Simulation summary

compound & case & method & remark & activation energy for molecular desorption from the Arrhenius equation at 250 °C [eV] & log10 of the prefactor of molecular desorption in s⁻¹ at 250 °C & common logarithm of k$_{des}$ in s⁻¹ for the molecularly adsorbed species leaving intact at 150 °C & common logarithm of k$_{des}$ in s⁻¹ for the molecularly adsorbed species leaving intact at 250 °C \\
\hline
a-SiO$_2$ slab with 4.1 surface OH per nm² & tricarbonyl(trimethylenemethane)ruthenium adsorbed on a full inhibitor layer of (3-aminopropyl)triethoxysilane (bound by APTES + H* → SiC7H18NO2* + C2H6O; 1.4 per nm²), 1.45 nm² cell & transition-state theory on r²SCAN+rVV10 & not checked against measurements; one patch of a glass that a learned potential made; the slab has a lower form; with estimated vibrations & 0.52 & 17.6 & 11.3 & 12.5 \\